DFT results

r2SCAN meta-GGA run on VSi2 (space group P6_222), B substituting for Si (remark: not checked against measurements) finished: E_f − E_f,min for B sites, Si-rich limit bounded by zero native defect formation energy = 1.43 eV